Calculated properties

trigonal RbAu3Te2 (rubidium gold telluride) (P-3m1, #164)
functional: LDA
remark: doubtful: it relaxed to a cell whose proportions differ from the given one's by over 8%
average electron effective mass: 0.73 mₑ

tetragonal Y2O2ClI (P4mm, #99)
functional: GGA-PBEsol
polycrystalline shear modulus in the Voigt-Reuss-Hill approximation: 23.97 GPa
E_Hill: 57.28 GPa
single-crystal elastic constant C11: 146.3 GPa
single-crystal elastic constant C12: 30.63 GPa
single-crystal elastic constant C13: 14.72 GPa

CuPt-ordered Ga0.5Al0.5As
functional: GGA-PBEsol
V/N: 22.8 A^3/atom

trigonal Sc3C2 (scandium carbide) (P-3m1, #164), at 5 GPa
functional: r²SCAN
volumetric strain: -6.327 %

CaAgZnSi2 (I-4m2), +3% biaxial strain in the (001) plane, other dimensions held
functional: r²SCAN
average nearest-neighbour interatomic distance: 2.629 angstrom
distance from calcium to the closest atom in its first coordination shell: 3.268 angstrom
distance from Ca to its farthest first-shell neighbor: 3.394 angstrom

CdHg3STe3 (R3m)
functional: GGA-PBEsol
K_0: 44 GPa

trigonal LuHfSbO6 (P312, #149)
functional: HSE06+BSE
refractive index n at 589 nm with electron-hole interaction: 2.036

tetragonal Na4Be4AsP3 (I4mm, #107)
functional: HSE06
calculated minimum direct band gap: 2.250 eV